DFT results

PET-OMat-S (machine-learned potential) predicts that the (11-20) surface plane of HfMoN2 [#187] (8.8 Å slab) has a surface energy of 1.82 J/m².